{"formula": "neutral complex [MoO₂(C₃H₃O₄)₂(H₂O)] in water", "case": "distorted octahedral, singlet, ligand bound by 3 carboxyl O, protonated at carboxyl O ×2; ligand, in any protonation state: malonate", "xc": "ωB97M-V/SMD//B3LYP-D4 with no outer waters", "lowest Wiberg bond index (WBI) among the Mo–carboxyl O bonds": 0.19, "largest Wiberg bond index between Mo and a carboxyl O of the ligand": 0.57, "minimum Mo=O Wiberg bond order": 1.81, "largest Mo=O Wiberg bond index": 1.82, "Mo–O(water) Wiberg bond order": 0.22}
{"formula": "neutral complex [MoO₂(C₃H₃O₄)(OH)(H₂O)] in water", "case": "distorted octahedral, singlet, ligand bound by 2 carboxyl O, protonated at carboxyl O; ligand, in any protonation state: malonate", "xc": "ωB97M-V/SMD//B3LYP-D4 with no outer waters", "lowest Wiberg bond index (WBI) among the Mo–carboxyl O bonds": 0.22, "largest Wiberg bond index between Mo and a carboxyl O of the ligand": 0.38, "minimum Mo=O Wiberg bond order": 1.75, "largest Mo=O Wiberg bond index": 1.80, "WBO(Mo–OH)": 0.84, "Mo–O(water) Wiberg bond order": 0.18}
{"formula": "[MoO₂(C₂H₂O₄)(C₂O₄)(OH)]− in water", "case": "distorted octahedral, singlet, ligand bound by 3 carboxyl O, protonated at carboxyl O ×2; ligand, in any protonation state: oxalate", "xc": "ωB97M-V/SMD//B3LYP-D4 with no outer waters", "lowest Wiberg bond index (WBI) among the Mo–carboxyl O bonds": 0.12, "largest Wiberg bond index between Mo and a carboxyl O of the ligand": 0.49, "minimum Mo=O Wiberg bond order": 1.75, "largest Mo=O Wiberg bond index": 1.79, "WBO(Mo–OH)": 0.67}